Calculated properties

At the r²SCAN level, an O atom (bonded to 2 Ga and 1 Zn; 3.22 Å from the defect) at interstitial H (charge -1; as a hydroxyl; nearest metals Ga at 2.4 Å, Zn at 2.6 Å, Ga at 2.6 Å, In at 2.7 Å and In at 2.9 Å) in amorphous InGaZnO4 cooled from the melt at 3 K/ps (remark: such values missed their lab check; a learned potential made the glass; metals trap two of the electrons, and in HSE06 such forms are almost never as stable as charge +1; includes a lasting rearrangement of the glass) shows a nuclear quadrupole coupling constant C_Q of ¹⁷O of 5.19 MHz and a η (EFG) of 0.48.